Simulation summary

CsCNS, slab cut parallel to the (100) plane, ≈8-Å-thick layer by PBE+D3(BJ) -> ionization potential (IP) 5.38 eV
MoWS2Se2 (space group Pm, monoclinic), 2D slab, 2 monolayers by PBE+D3(BJ) (remark: doubtful) -> ionization potential (IP) 4.50 eV
ordered Sn0.5Si0.5O2 (space group Pmn21, orthorhombic), (100) slab, 4.4 Å thick film by TPSS -> ionization potential (IP) 6.80 eV
ordered Ga0.8Al0.2Sb (space group R3m, rhombohedral), (11-20) slab, 8.7 Å thick film by PW91 -> ionization potential (IP) 4.62 eV
CdZnTe2 (space group P3m1), (11-20) surface, 4.5 Å film by PBE+D3(BJ) -> ionization potential (IP) 5.62 eV
BiSnSbTe4 (space group R3m, rhombohedral), 2D slab, 2 monolayers by r²SCAN+rVV10 (remark: doubtful) -> ionization potential (IP) 4.96 eV
Rb2CO3 (space group P63/mcm, hexagonal), (10-11) slab, 6.1 Å thick film by DFT (PBEsol) -> ionization potential (IP) 3.32 eV
SnGeSSe3 (space group Pm, monoclinic), 2D slab, 2 monolayers by hybrid DFT (HSE06) (remark: doubtful) -> ionization potential (IP) 6.15 eV
SnSSe (space group Imma, orthorhombic), (110) slab, 8.0 Å thick film by HSE06@PBE -> ionization potential (IP) 6.38 eV
beta-cristobalite SiO2 (space group I-42d, tetragonal), (110) slab, 8.8 Å thick film by PBE0@PBE -> ionization potential (IP) 9.90 eV [experimental value: SiO2 (amorphous): ionisation energy = 9.4 eV]
WSSe (space group P-3m1), sheet, 2 layers by DFT (r2SCAN) -> ionization potential (IP) 4.65 eV
In3NPAs (space group P3m1, trigonal), (11-20) slab, 4.0 Å thick film by DFT (PBEsol) -> ionization potential (IP) 5.40 eV
CdI2-type MgI2, 2D slab, 3 monolayers by HSE06+D3(BJ) -> ionization potential (IP) 7.00 eV
Hf2TiSnS8 (space group Cm), sheet, 2 layers by vdW-DF-cx (remark: doubtful) -> ionization potential (IP) 6.40 eV
CdRb2Cl4 (space group I4/mmm, tetragonal), (100) slab, 10.4 Å thick film by DFT (PBEsol) -> ionization potential (IP) 6.24 eV
monoclinic AlGaO3 (space group C2/m, monoclinic), (001) slab, 22.2 Å thick film by DFT (PBEsol) -> ionization potential (IP) 6.69 eV
corundum-type In2O3 (space group R-3c), (0001) surface, 9.7 Å film by DFT (PBEsol) -> ionization potential (IP) 6.59 eV [experimental value: In2O3 (Ia-3): ionisation energy = 8.15 eV]
hexagonal diamond Si, (0001) slab, H-terminated 12.6 Å slab by DFT (PBE) -> ionization potential (IP) 4.58 eV
Ga6Te3SeS2, 2D slab by DFT (LDA) (remark: doubtful) -> ionization potential (IP) 5.67 eV
chalcopyrite BeSiN2 (space group I-42d), (110) surface, 10.1 Å film by RPBE -> ionization potential (IP) 5.98 eV
Ga3Te2S, 2D slab by PBE+D3 -> ionization potential (IP) 5.48 eV
wurtzite CdTe (space group P63mc, hexagonal), (11-20) slab, 13.8 Å thick film by DFT (PBEsol) -> ionization potential (IP) 5.32 eV [experimental value: CdTe (F-43m): ionisation energy = 5.72 eV]
ZrSSe (space group R3m, rhombohedral), 2D slab, 2 monolayers by PBE+D3(BJ) (remark: doubtful) -> ionization potential (IP) 6.42 eV
cotunnite (PbCl2) (space group Pnma, orthorhombic), (100) slab, 15.1 Å thick film by LAK -> ionization potential (IP) 5.98 eV